Calculated properties

Q: What does r2SCAN+rVV10 with HSE06 band edges give for the N(O) defect in Ba₂OTe (P4/nmm) (growth conditions giving the lowest defect formation energy)?
A: The defect formation energy at mid-gap is 1.14 eV.

Q: What does r2SCAN with HSE06 band edges give for Al on Ti's site in La2MgTiO6 (P21/c) (in the growth that favours it most)?
A: The defect formation energy at mid-gap is -0.22 eV.

Task: estimate the r2SCAN with HSE06 band edges result for the Tm(Y) defect in scheelite-type yttrium orthovanadate (growth conditions giving the lowest defect formation energy).
Answer: defect formation energy at mid-gap 0.25 eV

Task: estimate the r2SCAN with HSE06 band edges result for Mg on Ga's site in La3Ga5SnO14 (P321) (site 3f at 0.76 0 0.5, in the growth that favours it most) (remark: By its imaginary polar vibration the perfect crystal would distort at 0 K, and these numbers are for the undistorted form).
Answer: defect formation energy at mid-gap 1.10 eV